DFT results

r²SCAN run on W₃MoO₁₂ (Cm, monoclinic), under 10 GPa pressure finished: maximum distance from O to its first-shell neighbors = 1.953 angstrom, volume change = -5.122 %